First-principles data

Crystal  Symmetry  Theory  Total magnetic moment per atom [μ_B/atom]
LaYCo2Ge2C  Cm  r2SCAN  0.0